formula, space group, functional, result
La3GaSi3, Imm2, r2SCAN, avg. Bader vol. (La) 25.0 Å^3; avg. Bader vol. (Ga) 21.0 Å^3; avg. Bader vol. (Si) 25.3 Å^3
Sr2IrCu intermetallic, R3m, r2SCAN+rVV10, avg. Bader vol. (Sr) 34.4 Å^3; avg. Bader vol. (Ir) 33.7 Å^3; avg. Bader vol. (Cu) 19.5 Å^3
MoO12P4, C2/c, r2SCAN+U, avg. Bader vol. (Mo) 10.7 Å^3; avg. Bader vol. (P) 2.9 Å^3; avg. Bader vol. (O) 16.1 Å^3
TaFe4Co intermetallic, F-43m, r2SCAN, avg. Bader vol. (Ta) 14.4 Å^3; avg. Bader vol. (Fe) 11.9 Å^3; avg. Bader vol. (Co) 13.0 Å^3
BaRh2In5, Immm, r2SCAN, avg. Bader vol. (Ba) 28.5 Å^3; avg. Bader vol. (Rh) 23.4 Å^3; avg. Bader vol. (In) 23.6 Å^3
La6AgGa2, Immm, r2SCAN, avg. Bader vol. (La) 31.2 Å^3; avg. Bader vol. (Ag) 38.3 Å^3; avg. Bader vol. (Ga) 29.7 Å^3
Pd6AuSn intermetallic, P4/mmm, r2SCAN, avg. Bader vol. (Pd) 15.6 Å^3; avg. Bader vol. (Au) 17.6 Å^3; avg. Bader vol. (Sn) 15.1 Å^3
BaCa2LaNi, P4/mmm, r2SCAN, avg. Bader vol. (Ba) 44.1 Å^3; avg. Bader vol. (Ca) 21.0 Å^3; avg. Bader vol. (La) 46.7 Å^3; avg. Bader vol. (Ni) 49.7 Å^3
CuIn2PS2, I-4m2, r2SCAN, avg. Bader vol. (Cu) 14.6 Å^3; avg. Bader vol. (In) 20.0 Å^3; avg. Bader vol. (P) 28.9 Å^3; avg. Bader vol. (S) 26.4 Å^3
Sc4Rh2Au intermetallic, R-3m, r2SCAN, avg. Bader vol. (Sc) 11.8 Å^3; avg. Bader vol. (Rh) 31.1 Å^3; avg. Bader vol. (Au) 25.5 Å^3
Cl2F2Pu, Cmmm, r2SCAN+rVV10, avg. Bader vol. (Pu) 17.8 Å^3; avg. Bader vol. (Cl) 28.4 Å^3; avg. Bader vol. (F) 16.5 Å^3
AgZn6Ga5 intermetallic, Pmmm, r2SCAN, avg. Bader vol. (Ag) 17.8 Å^3; avg. Bader vol. (Zn) 15.6 Å^3; avg. Bader vol. (Ga) 17.7 Å^3
La2Cu2Ga3 intermetallic, C2/m, r2SCAN, avg. Bader vol. (La) 23.0 Å^3; avg. Bader vol. (Cu) 18.2 Å^3; avg. Bader vol. (Ga) 20.0 Å^3
Zr3Co2Ir intermetallic, Cmmm, r2SCAN, avg. Bader vol. (Zr) 13.9 Å^3; avg. Bader vol. (Co) 18.1 Å^3; avg. Bader vol. (Ir) 24.6 Å^3
FrRa2Nb3O10 (francium radium niobium oxide), P4/mmm, r2SCAN, avg. Bader vol. (Fr) 37.6 Å^3; avg. Bader vol. (Ra) 23.6 Å^3; avg. Bader vol. (Nb) 9.7 Å^3; avg. Bader vol. (O) 14.6 Å^3
CrFe12Ge3, Pm-3m, r2SCAN, avg. Bader vol. (Cr) 10.7 Å^3; avg. Bader vol. (Fe) 11.4 Å^3; avg. Bader vol. (Ge) 14.4 Å^3